bcc Fe (space group Im-3m) was studied in PBEsol, where its Debye temperature (elastic) equals 520.0 K. In experiments on Fe (Im-3m), the Debye temperature is 467 K (bulk Fe, approximate value).
beta-AlNi was studied in PBEsol, where its Debye temperature (elastic) equals 529.9 K.
Within r²SCAN, L21 SnCo2Ti is found to have a Debye temperature (elastic) of 452.2 K.
Within r²SCAN, NbPbAsO6 (space group P312) is found to have a Debye temperature (elastic) of 371.9 K.
Within r²SCAN, GaIn3N4 (space group P3m1) is found to have a Debye temperature (elastic) of 417.9 K.
CuAu-ordered InGaP2 (space group P-4m2) was studied in PBE, where its Debye temperature (elastic) equals 346.0 K.
Within PBEsol, palmierite-type Sr3P2O8 is found to have a Debye temperature (elastic) of 457.7 K.
In2AlP3 (space group P3m1) was studied in PBE, where its Debye temperature (elastic) equals 341.5 K.
hcp Pd (space group P63/mmc) was studied in MEAM (force field), where its Debye temperature (elastic) equals 287.5 K. As measured, Pd (Fm-3m) has a Debye temperature of 270 K (resistivity, high-temperature value, from about a third of theta to theta).
CdZnSn2O6 (space group R3) was studied in PBEsol, where its Debye temperature (elastic) equals 370.1 K.
Ge3Si3N8 (space group R3) was studied in PBE, where its Debye temperature (elastic) equals 774.2 K.
Ag2O (space group P-3m1) (on the lattice of Ag2F) was studied in PBE, where its Debye temperature (elastic) equals 191.4 K. When unstrained Ag2O (Pn-3m) is measured, the Debye temperature is 90 K.